With revPBE, we obtain for cubic BaTiO3 in Pm-3m a calculated energy gap of 1.79 eV. As measured, it has a band gap of 3.41 eV (thermal gap from high-temperature equilibrium conductivity (above 600 C), conductivity minimum vs PO2).